{"formula": "amorphous Ga-Zn oxide (Ga:Zn = 2:1)", "case": "O atom (bonded to 2 Ga and 1 Zn; 3.54 Å from the defect) at interstitial H (charge +1; as a hydroxyl; nearest metals Zn at 2.3 Å, Ga at 2.4 Å, Zn at 2.5 Å, Ga at 2.7 Å and Ga at 3.2 Å)", "xc": "r2SCAN", "remark": "not checked against measurements; a learned potential made the glass; includes a lasting rearrangement of the glass; without the cell's charged background, about 0.2 eV higher per unit of positive charge; with the core hole its sign may differ", "initial-state O 1s binding-energy shift (relative to its element's mean in the defect-free film) [eV]": -0.15, "initial-state O 1s binding-energy shift (relative to the same atom without the defect) [eV]": 0.08}